DFT results

RbScGaF7 [Amm2]; SevenNet-l3i5 (machine-learned potential) (remark: doubtful: the cell and its end members may not have kept one structure); enthalpy of mixing ΔH_mix from the Cmmm end members RbSc2F7 and RbGa2F7 9.743 meV/atom